VAl3 [I4/mmm], D0₂₂-type, [100] shear on (010), only the resolved shear stress nonzero
functional: DFT-r2SCAN
small-strain shear modulus: 150 GPa